Simulation summary

At the rev-vdW-DF2 level, CH2CHC on the Mo/Si-terminated (110) surface of tetragonal MoSi2 shows a shortest bond from adsorbate C to surface Si of 1.88 Å, a shortest bond from adsorbate C to surface Mo of 2.31 Å, a longest C-C bond length within the adsorbate of 1.43 Å and a longest C-H bond length within the adsorbate of 1.10 Å.
At the scalar-relativistic r2SCAN level, a single gas-phase pair of neutral Li and Hg atoms (lowest electronic state found, classical scattering, repulsive part of the potential, Hg projectile on a stationary Li target, lab-frame energy) (remark: not checked against measurements) shows a nuclear stopping cross section (at 2990 eV) of 453 eV Å², a nuclear stopping cross section (at 8971 eV) of 719 eV Å², a nuclear stopping cross section (at 29904 eV) of 1070 eV Å² and a nuclear stopping cross section (at 89711 eV) of 1360 eV Å².
According to HISS + transition-state theory with r2SCAN prefactors, an O vacancy holding two H in amorphous Ga-Zn oxide (Ga:Zn = 1:5) (site-averaged value) (remark: a learned potential made the glass; not checked against measurements) has a log10 of the lowest-barrier hop's rate per second (charge 0, from two H on metals to H2, at 100 °C) of -14.4, a log10 of the lowest-barrier hop's rate per second (charge 0, from two H on metals to H2, at 250 °C) of -6.4 and a log10 of the lowest-barrier hop's rate per second (charge 0, from two H on metals to H2, at 400 °C) of -1.9.
At the r2SCAN level, a Si dangling bond (backed by one Ge, one O and one Si) near the interface of HfO2/SiO2 on Si0.75Ge0.25(001) strained to Si (0.6 Å into the Si0.75Ge0.25 from interface 1, the upper (001) face of Si0.75Ge0.25 against SiO2, total charge +1, reaction: Si-H + H on an anion → bare Si + H2) (remark: one path at one site in one model; the same calculation in HSE06 missed its lab check) shows an energy of the transition state relative to the neutral dangling bond alone, H2 in the gas and a hole at the valence edge of Si0.75Ge0.25 of 0.33 eV and an energy of the final state relative to the neutral dangling bond alone, H2 in the gas and a hole at the valence edge of Si0.75Ge0.25 of 0.03 eV.
At the rev-vdW-DF2 with spin-orbit coupling level, a 5-layer stack of MoS2 in AbA BcB CbC AcA CaC stacking (anion positions in capital letters, lowest atomic plane first) (remark: not checked against measurements) shows a valence band maximum relative to the vacuum above (at Γ) of -5.490 eV, a share of the valence band maximum on layer 1 from the bottom of 7 %, a share of the valence band maximum on layer 2 from the bottom of 32 %, a share of the valence band maximum on layer 3 from the bottom of 40 %, a share of the valence band maximum on layer 4 from the bottom of 19 % and a share of the valence band maximum on layer 5 from the bottom of 3 %.
According to r2SCAN, a Ga atom (bonded to 4 O; 3.32 Å from the defect) at interstitial H (charge +1; as a hydroxyl; nearest metals Ga at 2.4 Å, Zn at 2.4 Å, Ga at 2.6 Å, Ga at 3.1 Å and Ga at 3.2 Å) in amorphous Ga-Zn oxide (Ga:Zn = 5:1) (remark: not checked against measurements; a learned potential made the glass; without the cell's charged background, about 0.2 eV higher per unit of positive charge; with the core hole its sign may differ) has an initial-state Ga 1s binding-energy shift (relative to its element's mean in the defect-free film) of 0.26 eV and an initial-state Ga 1s binding-energy shift (relative to the same atom without the defect) of 0.16 eV.
At the harmonic transition-state theory on RPBE//rev-vdW-DF2 level, the reaction SiHCl3* → SiHCl2* + Cl* on Si-terminated HfSi(210) (axes b < c < a) (remark: the barrier may be too low, as DFT didn't follow the whole path; it probably has a faster way to split) shows a log10 of the forward rate constant in s⁻¹ (200 °C) of 11.5, a log10 of the forward rate constant in s⁻¹ (300 °C) of 11.7, a log10 of the forward rate constant in s⁻¹ (400 °C) of 11.8, a log10 of the backward rate constant in s⁻¹ (300 °C, per site at unit coverages) of 3.1 and a log10 of the reaction probability per collision from the gas (300 °C) of -0.8.
According to optB88-vdW//r2SCAN+rVV10, bis(cyclopentadienyl)dimethylhafnium adsorbed on clean Ru(0001) (1.01 nm² periodic slab model) (remark: not checked against measurements) has a molecular adsorption energy (negative if bound) of -1.49 eV.
At the r2SCAN on r2SCAN+rVV10 geometries level, an F atom (in C4F5; bonded to C; F-C 1.36 Å; one of 4 alike) of reacted hexafluorobutadiene (split into C5H3F5 (with CH3 from the slab, with no bond to the surface) and F (on Si)) on amorphous SiO2 surface at a coverage of 4.1 Si-CH3 groups per nm² (θ = 0.69 nm⁻²) (remark: one small patch, and a learned potential made the glass; other products may be lower) shows a Bader charge of F (ground state) of -0.67 e, a Bader charge of F (with the core hole, counting its charge) of 0.05 e, an adsorbate's gain of Bader electrons with the core hole (which overstates the charge transfer) of 0.12 and a range of the initial-state F 1s shifts over the like atoms (highest less lowest) of 0.12 eV.
According to a collision-limit estimate on r2SCAN-D4//PBE0-D3(BJ), the gas-phase reaction B(OH)2 → B(OH) + OH (remark: not checked against measurements) has a log10 of an upper bound on the high-pressure rate constant in s⁻¹ (200 °C) of -30.6, a log10 of an upper bound on the high-pressure rate constant in s⁻¹ (300 °C) of -22.1 and a log10 of an upper bound on the high-pressure rate constant in s⁻¹ (400 °C) of -16.2.
According to r2SCAN, Mn on Ga's site in InGaZnO4 (P2/m) (with its cations ordered, net spin 4 μB at charge 0 and 5 μB at charge -1) (remark: one charge would lose its carrier to a band; such values missed their lab check) has a relaxation energy (charge 0, from the geometry of charge -1) of 1.24 eV, a Huang Rhys factor (charge 0, from the geometry of charge -1) of 28, an effective phonon energy (charge 0, along the 0/-1 configuration coordinate) of 41 meV, an effective phonon energy (charge -1, along the 0/-1 configuration coordinate) of 33 meV and an emission width at 0 K (hole capture at charge -1) of 0.52 eV.
At the PBEsol level, ZrO2 (polar orthorhombic Pca2₁) doped with Mg on 3.12% of the cation sublattice and charge-balanced by vacancies on 1.56% of O sites ((111) film, biaxial strain ε = 0%, one quasi-random cation arrangement in a Zr31MgO63 cell) (remark: not checked against measurements) shows a theoretical band gap (counting any defect levels) of 3.59 eV.
At the DLPNO-CCSD(T)/CBS//B3LYP-D4 plus ωB97M-V/SMD solvation with no outer waters and a literature proton hydration energy level, [Zn(HO2)(H2O)5]⁺ = [Zn(HO2)(OH)(H2O)3] + H2O + H⁺ (aqueous) (ligand, in any protonation state: peroxide) (remark: the same calculation in ωB97M-V/SMD missed its lab check; the method's mean absolute error on like measurements is 4.4 log units) shows a pKa at 25 °C of 7.8.
At the ωB97M-V//ωB97X-D3(BJ) level, the gas-phase dissociative electron attachment e⁻ + SiMe(CF3) → SiMe + CF3⁻ (remark: not checked against measurements) shows a thermochemical threshold energy at 0 K of 1.43 eV.
According to transition-state theory on ωB97M-V//r2SCAN+rVV10, tetrakis(ethylmethylamido)hafnium adsorbed on a full inhibitor layer of (dimethylamino)trimethylsilane (bound by SiMe3(NMe2) + H* → SiC3H9* + C2H7N; 2.5 per nm²) on amorphous HfO2 film surface with an areal OH density of 6.7/nm² (1.19 nm² periodic slab model) (remark: not checked against measurements; one patch of a glass that a learned potential made; with estimated vibrations) has a Arrhenius activation energy of molecular desorption (250 °C) of 1.02 eV, a log10 of the rate constant of molecular desorption in s⁻¹ (150 °C) of 8.3, a log10 of the rate constant of molecular desorption in s⁻¹ (250 °C) of 10.6 and a log10 of the rate constant of molecular desorption in s⁻¹ (350 °C) of 12.2.
At the r2SCAN+rVV10 level, a 5-layer stack of WS2 in AbA CaC AbA BaB AbA stacking (sites lettered from the bottom, anions in capitals) (remark: not checked against measurements) shows an interlayer binding energy (per interface) of 22.52 meV/Å², an electrostatic potential step (vacuum above minus below) of -1.0 mV and an out-of-plane 2D polarization (positive upward) of -0.009 pC/m.